DFT results

crystal; space group; case; theory; result
USSe; No. 62; -; mBEEF; "mean density of states in a window of roughly ±0.4 eV centred on EF 0.886 states/eV per atom; spin polarisation in the vicinity of the Fermi level 97.90 %; highest spin magnetic moment among all atomic sites 2.077 μB"
Nb2V3Fe; No. 166; substitutional Zn impurity at the Fe site (Zn_{Fe}), 1 in 4; SCAN+rVV10; mean density of states in a window of roughly ±0.4 eV centred on EF 0.935 states/eV per atom
Sc2CoGa; No. 123; substitutional Rh impurity at the Co site (Rh_{Co}), 1 in 8; HSE06; "mean density of states in a window of roughly ±0.4 eV centred on EF 0.352 states/eV per atom; spin polarisation in the vicinity of the Fermi level 20.06 %; total magnetization of the cell 7.835 μB; highest spin magnetic moment among all atomic sites 1.796 μB"
Mg3Y3Cu2Ga; P-62m; Zn substituting for Mg, 1 in 9; r2SCAN+D3(BJ)-ATM; mean density of states in a window of roughly ±0.4 eV centred on EF 0.612 states/eV per atom
Sc2Ir3Rh3B4; P2/m; Pt substituting for Rh (site 1 of 3), 1 in 6; SOGGA11; mean density of states in a window of roughly ±0.4 eV centred on EF 0.370 states/eV per atom
A15 Cr3Rh; -; -; revTPSS; mean density of states in a window of roughly ±0.4 eV centred on EF 1.435 states/eV per atom
Zr2Nb2Pd; No. 139; neutral missing Pd atom (v_{Pd}), 25-atom cell; r2SCAN; mean density of states in a window of roughly ±0.4 eV centred on EF 0.947 states/eV per atom
Ti3SiGe2; P63/mmc; Nb substituting for Ti (next to 6 Ge), 1 in 18; HSE06; mean density of states in a window of roughly ±0.4 eV centred on EF 0.273 states/eV per atom
Ta5Ru; No. 123; substitutional Pd impurity at the Ru site (Pd_{Ru}), 1 in 4; HSE06; mean density of states in a window of roughly ±0.4 eV centred on EF 0.629 states/eV per atom
ordered Hf0.4Zr0.6N; No. 139; -; SG4; mean density of states in a window of roughly ±0.4 eV centred on EF 0.318 states/eV per atom
InGaAs2; Amm2; Sn substituting for As (next to 1 As and 5 In), 1 in 24; optB88-vdW; mean density of states in a window of roughly ±0.4 eV centred on EF 0.331 states/eV per atom
Ba3Ta2O7; No. 139; substitutional Nb impurity at the Ta site (Nb_{Ta}), 12.5% Nb; r2SCAN; mean density of states in a window of roughly ±0.4 eV centred on EF 0.252 states/eV per atom